Calculated properties

Compound; Symmetry; System; Functional; Remark; Result
β-Si₃N₄; -; Agᵢ defect, charge-state-specific ground-state geometry; HSE06; "the supercell may bias an open shell's anisotropy; not checked against measurements"; "biaxial strain coefficient of the formation energy, (001) plane, tensile strain positive, charge state q = 0 -181 meV/%; ∂E_form/∂ε for [100] uniaxial loading with free lateral relaxation, tensile strain positive, charge 0 -52 meV/%"
monoclinic HfO₂; -; Fe_Hf defect, charge-state-specific ground-state geometry; HSE06; "the spin is unsure; the supercell may bias an open shell's anisotropy; not checked against measurements"; "biaxial strain coefficient of the formation energy, (001) plane, tensile strain positive, charge state q = 0 111 meV/%; ∂E_form/∂ε for [100] uniaxial loading with free lateral relaxation, tensile strain positive, charge 0 21 meV/%"
InGaZnO4; P2/m; Al on Ga's site next to interstitial O, with its cations ordered, in its lowest form at each charge; DD-r²SCAN; "the supercell may bias an open shell's anisotropy; not checked against measurements"; "dE_f/dε_∥ ((001) biaxial strain, tension positive, charge state +1, EF = E_VBM) 93 meV/%; slope of defect formation energy vs. tensile strain, uniaxial stress along [100], charge +1, Fermi level at the valence band edge 3 meV/%"
HfZrO₄; Pc; Mg_Hf defect, ordered phase of the alloy, minimum-energy defect configuration at each q; r²SCAN; "the supercell may bias an open shell's anisotropy; not checked against measurements"; "dE_f/dε_∥ ((001) biaxial strain, tension positive, charge state -1, EF = E_VBM) 31 meV/%; slope of defect formation energy vs. tensile strain, uniaxial stress along [100], charge -1, Fermi level at the valence band edge 46 meV/%"
bixbyite In2O3; Ia-3; Cu on In's site, in its lowest form at each charge; DD-r²SCAN; "the supercell may bias an open shell's anisotropy; not checked against measurements"; "biaxial strain coefficient of the formation energy, (001) plane, tensile strain positive, charge state q = 0 101 meV/%; lowest slope of formation energy vs. tensile strain among defect orientations, uniaxial stress along [110], charge 0 26 meV/%; dE_f/dε for uniaxial stress ∥ [110] (ε > 0 in tension, q = 0, max. over orientations) 44 meV/%"
rock-salt MgO; -; V_Mg–Li_Mg, charge-state-specific ground-state geometry; DD-r²SCAN; "the supercell may bias an open shell's anisotropy; not checked against measurements"; "(dE_f/dε_∥)_min over orientations, (001) biaxial strain, tension positive, q = -1, EF = E_VBM -48 meV/%; (dE_f/dε_∥)_max over orientations, (001) biaxial strain, tension positive, q = -1, EF = E_VBM -27 meV/%; strain derivative of the defect formation energy for uniaxial stress along [110] (tensile strain positive), charge state -1, EF at the VBM, minimum over defect orientations -23 meV/%; max. dE_f/dε over orientations (uniaxial stress ∥ [110], tensile ε > 0, q = -1, EF = E_VBM) -6 meV/%"
beta-Ga₂O₃; C2/m; V_Ga–Sn_Ga, charge-state-specific ground-state geometry; r²SCAN; "the supercell may bias an open shell's anisotropy; not checked against measurements"; "biaxial strain coefficient of the formation energy, (001) plane, tensile strain positive, charge state q = 0 26 meV/%; ∂E_form/∂ε for [100] uniaxial loading with free lateral relaxation, tensile strain positive, charge 0 -38 meV/%"
α-Al₂O₃; R3̄c; Fe_Al defect, charge-state-specific ground-state geometry; DD-r²SCAN; "the supercell may bias an open shell's anisotropy; not checked against measurements"; "biaxial strain coefficient of the formation energy, (001) plane, tensile strain positive, charge state q = 0 -125 meV/%; ∂E_form/∂ε for [100] uniaxial loading with free lateral relaxation, tensile strain positive, charge 0 -44 meV/%"
alpha-quartz SiO2; P3221; C on O's site, in its lowest form at each charge; r²SCAN; "the supercell may bias an open shell's anisotropy; not checked against measurements"; "biaxial strain coefficient of the formation energy, (001) plane, tensile strain positive, charge state q = 0 -46 meV/%; lowest slope of formation energy vs. tensile strain among defect orientations, uniaxial stress along [100], charge 0 -48 meV/%; dE_f/dε for uniaxial stress ∥ [100] (ε > 0 in tension, q = 0, max. over orientations) -5 meV/%"
monoclinic ZrO₂; P2₁/c; Ti_Zr defect, charge-state-specific ground-state geometry; r²SCAN; "the supercell may bias an open shell's anisotropy; not checked against measurements"; "dE_f/dε_∥ ((001) biaxial strain, tension positive, charge state -1, EF = E_VBM) 21 meV/%; slope of defect formation energy vs. tensile strain, uniaxial stress along [100], charge -1, Fermi level at the valence band edge -32 meV/%"
hexagonal La₂O₃; P3̄m1; Oᵢ–Si_La, charge-state-specific ground-state geometry; HSE06; "the supercell may bias an open shell's anisotropy; not checked against measurements"; "dE_f/dε_∥ ((001) biaxial strain, tension positive, charge state +2, EF = E_VBM) 193 meV/%; strain derivative of the defect formation energy for uniaxial stress along [100] (tensile strain positive), charge state +2, EF at the VBM, minimum over defect orientations -29 meV/%; max. dE_f/dε over orientations (uniaxial stress ∥ [100], tensile ε > 0, q = +2, EF = E_VBM) 64 meV/%"
Si2N2O; Cmc21; C on N's site, in its lowest form at each charge; HSEsol; "the supercell may bias an open shell's anisotropy; not checked against measurements"; "biaxial strain coefficient of the formation energy, (001) plane, tensile strain positive, charge state q = 0 -47 meV/%; ∂E_form/∂ε for [100] uniaxial loading with free lateral relaxation, tensile strain positive, charge 0 -6 meV/%"
cubic Y₂O₃; Ia3̄; V_O defect, charge-state-specific ground-state geometry; r²SCAN; "the supercell may bias an open shell's anisotropy; not checked against measurements"; "(dE_f/dε_∥)_min over orientations, (001) biaxial strain, tension positive, q = +1, EF = E_VBM -10 meV/%; (dE_f/dε_∥)_max over orientations, (001) biaxial strain, tension positive, q = +1, EF = E_VBM -8 meV/%; strain derivative of the defect formation energy for uniaxial stress along [110] (tensile strain positive), charge state +1, EF at the VBM, minimum over defect orientations -14 meV/%; max. dE_f/dε over orientations (uniaxial stress ∥ [110], tensile ε > 0, q = +1, EF = E_VBM) 8 meV/%"